When LaZnAl11O19 in P63mc (600 K) is calculated with r²SCAN, the lattice thermal conductivity (a) is 4.2 W/(m K), the lattice thermal conductivity (b) is 4.2 W/(m K) and the lattice thermal conductivity (c) is 3.4 W/(m K). When CB electrons in Rb2C6O4Br2·2H2O in P21/c is calculated with r²SCAN+SOC (remark: The undoped crystal's own electrons and holes change the coefficient by 10 μV/K or more up to 10¹⁸ per cm³ at 900 K, and the second set's often at heavier doping and lower temperature too. Those values hang on the gap, and on giving electrons and holes the same relaxation time. r2SCAN usually makes a gap too narrow. HSE06 gives these bands a gap of 2.29 eV; The electrons are so heavy that they may hop rather than move in bands, which the calculation assumes), the Seebeck coefficient at 600 K (doping 1e+18 per cm³) is -768 μV/K, the Seebeck coefficient at 600 K (doping 1e+19 per cm³) is -569 μV/K, the Seebeck coefficient at 600 K (doping 1e+20 per cm³) is -370 μV/K and the Seebeck coefficient at 600 K (doping 1e+21 per cm³) is -162 μV/K. We ran r²SCAN+SOC on CB electrons in alpha-BeO and found that its highest power factor over relaxation time (300 K) is 3.2 ×10¹⁰ W/(m K² s), its highest power factor over relaxation time (600 K) is 8.8 ×10¹⁰ W/(m K² s) and its highest power factor over relaxation time (900 K) is 16 ×10¹⁰ W/(m K² s). When Ga2O(PO4) in P-1 (at 300 K) is calculated with r²SCAN, the lattice thermal conductivity is 2.9 W/(m K), the isotopically pure lattice thermal conductivity is 2.9 W/(m K), the lattice thermal conductivity in 100 nm grains is 2.4 W/(m K), the lattice thermal diffusivity is 1.1 mm²/s, the isochoric heat capacity is 2.65 MJ/(m³ K) and the heat capacity weighted anharmonic linewidth percent of frequency is 3.5. When gamma-TeO2 in P212121 is calculated with r²SCAN, the elastic constant (C11) is 59.0 GPa, the elastic constant (C12) is 6.6 GPa, the elastic constant (C13) is 8.4 GPa, the elastic constant (C22) is 56.3 GPa, the elastic constant (C23) is 26.7 GPa and the elastic constant (C33) is 51.1 GPa. When Co3Cr4(PO4)6 in P-1 is calculated with r²SCAN+U and HSE06, the strongest infrared line is 908 cm-1, the strongest infrared line's intensity is 5943 km/mol, the total infrared intensity is 32956 km/mol and the highest polar longitudinal frequency is 1273 cm-1. When La2O2(O2) in Amm2 is calculated with r²SCAN (remark: signs depend on the cell's orientation), the ions' part of the Pockels coefficient (r13) is 2.41 pm/V, the ions' part of the Pockels coefficient (r42) is -0.74 pm/V, the ions' part of the Pockels coefficient (r33) is 1.64 pm/V, the ions' part of the Pockels coefficient (r51) is 0.57 pm/V and the ions' part of the Pockels coefficient (r23) is 0.92 pm/V. We ran r²SCAN+SOC on CB electrons in AgHg2InS4 in Cm (remark: The undoped crystal's own electrons and holes change the coefficient by 10 μV/K or more up to 10¹⁸ per cm³ at 300 K, up to 10¹⁹ at 600 K and up to 10¹⁹ at 900 K, and the second set's often at heavier doping and lower temperature too. Those values hang on the gap, and on giving electrons and holes the same relaxation time. r2SCAN usually makes a gap too narrow. HSE06 gives these bands a gap of 0.68 eV) and found that its Seebeck coefficient at 900 K (doping 1e+18 per cm³) is -78 μV/K and its Seebeck coefficient at 900 K (doping 1e+19 per cm³) is -94 μV/K. We ran r²SCAN on La3Ga in Pm-3m and found that its highest phonon energy is 14 meV. When Mg4(CN2)N2 in Pnma is calculated with r²SCAN (remark: has imaginary modes), the electronic permittivity is 4.31, the refractive index is 2.08, the birefringence is 0.163, the reflectance below the gap is 0.122, the electronic polarisability is 12.5 Å³ per formula unit and the highest polar longitudinal frequency is 2159 cm-1. We ran r²SCAN on Hf5Ga2C3 in R-3m and found that its rms displacement at 298 K (Hf, c) is 0.054 Å, its rms displacement at 298 K (Hf, perpendicular to c) is 0.051 Å, its rms displacement at 298 K (Ga, c) is 0.059 Å, its rms displacement at 298 K (Ga, perpendicular to c) is 0.122 Å, its rms displacement at 298 K (C, c) is 0.066 Å and its rms displacement at 298 K (C, perpendicular to c) is 0.059 Å. When As2Te2S in R-3m is calculated with r²SCAN+rVV10, the computed least direct gap with spin-orbit coupling is 0.59 eV.